DFT results

Compound	Space group	System	Theory	Remark	Result
PbZrO3	Pbam	interstitial H	DFT (r2SCAN)	this charge state isn't settled	shortest H–Pb bond length, q = -3 2.04 Å
NiSi	Pnma	C-H pair (C off-centre on a vacant Ni site and interstitial H), MnP type structure, 96-site supercell, 1.08 Å apart, sharing 3 host neighbours, C beside 3 Si and 1 Ni, H beside 6 Si	DFT (r2SCAN)	-	relaxation volume change ΔV_rel on pairing 0.3 Å³; maximum host-atom displacement 0.13 Å; C Bader charge -2.00 e; shortest C-Si interatomic distance 1.88 Å; displacement of C from the ideal lattice site 0.97 Å; H Bader charge 0.05 e
bare Nb(110)	-	ordered monolayer of the phosphonic acid C6H7O3P (R-PO(OH)2 → RPO3H* + ½ H2, R = phenyl), 3.72 molecules per nm², 2 per cell	BEEF-vdW on rev-vdW-DF2 geometries	not checked against measurements; a ring has leant over, and binds through its carbons; a proton has passed between the heads, so the equation gives their average form	grafting energy per molecule from the vapour onto the ungrafted surface (favourable when negative) -2.77 eV
Si2Cl6/NiSi2(111) (Si-terminated, Si precoverage 15.6 nm⁻²)	-	1.15 nm² cell	rev-vdW-DF2	-	Cl–Si bond length in the adsorbate 2.05 Å; r(Si–Si) within the adsorbate 2.37 Å